Computed values

ReIrGeSi$_{2}$ in Pbcn, No. 60 / r²SCAN / heat of formation: -0.41 eV/atom
TiNb$_{4}$WSn$_{2}$ in P$\bar{4}$m2, No. 115 / r²SCAN / heat of formation: -0.16 eV/atom
Sr$_{2}$PtAu in Fm$\bar{3}$m, No. 225 / r²SCAN+rVV10 / heat of formation: -0.77 eV/atom
ScZrN$_{2}$ in P6$_{3}$/mmc, No. 194 / r²SCAN+rVV10 / heat of formation: -2.12 eV/atom
C$_{10}$H$_{17}$ in P$\bar{1}$, No. 2 / HSE06+D3 / heat of formation: -0.14 eV/atom
TaSi2 in I4/mmm / GGA-PBEsol / heat of formation: -0.51 eV/atom [observed: TaSi2 (hexagonal, P6222): formation enthalpy -28.5 kcal/mol (298 K)]
Ni$_{5}$MnTi$_{2}$O$_{12}$ in P1, No. 1 / r²SCANh / heat of formation: -2.04 eV/atom
ZnGaGeN$_{3}$ in P2$_{1}$, No. 4 / r²SCAN / heat of formation: -0.43 eV/atom
Dy$_{6}$TmS$_{8}$ in Fm$\bar{3}$m, No. 225 / r²SCAN / heat of formation: -2.35 eV/atom
Si$_{2}$BP in I$\bar{4}$2d, No. 122 / r²SCAN / heat of formation: -0.20 eV/atom
Zr5O2 in C2/c / r²SCAN / heat of formation: -1.72 eV/atom
CH$_{2}$O$_{2}$F$_{2}$·HF in P$\bar{1}$, No. 2 / r²SCAN0 / heat of formation: -1.52 eV/atom